Computed values

According to HSE06 hybrid DFT, a Se–As defect pair (Se_Si–As_Si) in diamond cubic silicon [Fd-3m, No. 227] (charge 0, spin 1/2, about C3v symmetry, nucleus: Si with 3 Si at 2.33 to 2.34 Å and 1 Se at 2.41 Å, with the most spin, mean of 3 alike) (remark: probably depends on the cell's size; the isotropic part lacks core polarization) has a ²⁹Si a_iso of -27.6 MHz and a ²⁹Si anisotropic HFCC A_aniso (A∥ = A_iso + 2A_aniso) of -11.5 MHz. At the HSE06 hybrid DFT level, As on Si's site next to Ti on Si's site in 4H-SiC [P63mc] (4H polytype, charge 0, spin 1/2, on the hexagonal site of Si and the quasi-cubic site of Si, about Cs symmetry, nucleus: Si with 4 C at 1.85 to 1.91 Å, 2.96 Å from the atom with the most spin, mean of 2 alike) (remark: the isotropic part lacks core polarization) shows a ²⁹Si a_iso of -10.7 MHz and a ²⁹Si anisotropic HFCC A_aniso (A∥ = A_iso + 2A_aniso) of -0.65 MHz.